First-principles data

Nb3CN2 [Amm2] | DFT (r2SCAN) | density of states within about 0.2 eV of the Fermi level 0.235 states/eV per atom
YSc4N5 [I4/mmm] | DFT (PBEsol) | density of states within about 0.2 eV of the Fermi level 0.028 states/eV per atom
Si4CGe3 [Cm], (010) surface, 5.5 Å film | DFT (PBEsol) | density of states within about 0.2 eV of the Fermi level 0.315 states/eV per atom
ordered W0.5Mo0.5N [Imm2] | rev-vdW-DF2 | density of states within about 0.2 eV of the Fermi level 0.521 states/eV per atom